## reaction Ti(CH3CH(CH3)O)2N* → Ti(CH3CH(CH3)O)N* + CH3CH(CH3)O* on N/Ti-terminated TiN(100)
r2SCAN+rVV10//rev-vdW-DF2 results
remark: the same calculation in rev-vdW-DF2 missed its lab check
energy barrier for the surface reaction from the adsorbed initial state: 1.81 eV

## pristine (110) facet of Ta, ordered monolayer of the alkyne C8H6 (R-C≡CH → RCC* + ½ H2, R = phenyl), 3.72 molecules per nm², 2 per cell
rev-vdW-DF2 results
remark: this kind of calculation missed its lab check; such changes were mostly too negative
Φ_coated − Φ_uncoated: -0.83 eV

## bare HfO₂(-111) in the monoclinic phase, reaction HfCp(NMe2)3 → Hf(C5H5)(NMe2)2* + NMe2* (dissociative adsorption), 1.31 nm² cell
HSE06-D3(BJ)//r2SCAN+rVV10 results
remark: r2SCAN+rVV10 missed its lab check on barriers; a higher saddle may lie on the way; the saddle covers only a later part of the step; the saddle covers only part of the step; the saddle may be that of another motion
energy barrier of the reverse step: 0.84 eV

## Zr at the Mo(110)/TiN(001) coincidence interface, one solute atom per 0.84 nm², matched at 12:10 surface cells, rotated by 26.2°, TiN strained by -1.9% and -4.1%
r²SCAN results
remark: not checked against measurements; an idealized interface, with no sites tried inside the TiN; the fracture surfaces are metastable
free-surface segregation energy of a substitutional solute in bulk molybdenum, segregated to the TiN fracture surface (negative if bound): 3.04 eV